First-principles data

GaAl₂In₂BAs₆ [Cm, No. 8] / PET-OMat-S+D3(BJ) (machine-learned potential) / mean atomic volume 22.8 A^3/atom